glassy SiO₂, reaction Si-O + H2O → Si-OH + H-O of one molecule with one Si-O bond, at the bond with the most stable TS found | r2SCAN on r2SCAN+rVV10 geometries (remark: barely checked against measurements; a learned potential made the glass; probably about 0.2 eV too low, to judge by coupled cluster on molecules; the attacked bond doesn't fully break) | reaction barrier measured from the molecule's most stable state beside the bond: 0.79 eV
H-Si(110) surface with each top Si atom singly terminated, etch step (*Si)(*SiH)2SiF + H2O(g) → (*Si)(*SiH)SiF(OH) + *SiH2 (H2O breaking the Si-Si chain bond), 1.25 nm² surface cell | HSE06-D3(BJ)//r2SCAN+rVV10 with a ωB97M-V cluster correction (remark: r2SCAN+rVV10 missed its lab check on barriers) | E_act (adsorbed reactants → TS): 2.01 eV | transition state energy E_TS referenced to the free reactants: 1.80 eV | backward activation energy E_a,b: 1.88 eV